First-principles data

Within r²SCAN, antiperovskite Y3SnC is found to have a formation energy of -0.8 eV per atom.
The (103) surface plane of Sc3TiNi4 in P4/mmm, tetragonal (no spin) was studied in r²SCAN, where its work function equals 3.6 eV.
Suzuki-type Li6MgBr8 in Fm-3m, cubic was studied in HSE, where its calculated band gap equals 6.0 eV.
Within HSE, tetragonal perovskite TiSnO3 in P4mm, tetragonal is found to have a net magnetic moment of 0.0 μB per atom.
Ba3W2O9 in R-3c, rhombohedral was studied in Boltzmann equation in r2SCAN, where its share of the lattice thermal conductivity that is tunnelling between modes at 300 K by the Boltzmann equation in r2SCAN equals 23.21 %, its ratio of the lattice thermal conductivity in r2SCAN at 300 K in the best direction to that in the worst equals 1.22, its lattice thermal conductivity in r2SCAN at 300 K in the worst direction equals 1.39 W/(m K), its mean width of the phonons, as a share of their frequency, in r2SCAN at 300 K equals 3.8 % and its mean lattice thermal conductivity at 300 K by the Boltzmann equation in r2SCAN equals 1.49 W/(m K).
Within r2SCAN+DMFT on the frontier bands at 600 K, SmVO3 in Pnma, orthorhombic (bands: r2scan, kelvin: 600) (remark: 4f moments left out) is found to have an instantaneous local moment along one axis by DMFT on the frontier bands of 1.99 μB.
Within r2SCAN, at 300 K with vibrations, Ca3MoO6 in P21/c, monoclinic is found to have a volume at 300 K with vibrations by r2SCAN of 12.94 Å³ per atom.
Within HSE, Hg3BeS4 in I-42m, tetragonal is found to have a calculated band gap of 1.4 eV.
Ba2MgH6 in P-3m1, trigonal was studied in HSE, where its calculated least direct gap equals 3.98 eV, its calculated band gap with spin-orbit coupling equals 3.89 eV, its density equals 4.02 g/cm³ and its energy above competing phases equals -21 meV/atom.
As measured, ZrO2 (P21/c) has a shear modulus of 97 GPa (monoclinic, polycrystal, extrapolated to zero porosity) and a Young's modulus of 250 GPa (monoclinic). monoclinic zirconia in P21/c, monoclinic was studied in r²SCAN, where its shear modulus equals 92 GPa and its Young's modulus equals 237 GPa.
Experiment gives Al2O3 (phase not stated) a thermal conductivity of 36 W/(m K) (listed as alumina). Within Boltzmann equation in PET-MAD, on a structure that the potential relaxed and DFT didn't, Al2O3 (alumina) in C2/m, monoclinic (temperature: 300) is found to have a mean lattice thermal conductivity at 300 K by the Boltzmann equation in a learned potential of 36.17 W/(m K), a lattice thermal conductivity in its best direction at 300 K by the Boltzmann equation in a learned potential of 45.47 W/(m K), a lattice thermal conductivity in its worst direction at 300 K by the Boltzmann equation in a learned potential of 25.67 W/(m K), a ratio of the best direction's lattice thermal conductivity to the worst's at 300 K by the Boltzmann equation in a learned potential of 1.77, a mean lattice thermal conductivity with one isotope of each element at 300 K by the Boltzmann equation in a learned potential of 36.23 W/(m K) and a mean width of the phonons, as a share of their frequency, at 300 K by the Boltzmann equation in a learned potential of 0.70 %.
Within r²SCAN, the (10-12) surface plane of MnAl2Si in P63/mmc, hexagonal is found to have a surface energy of 1.5 J/m².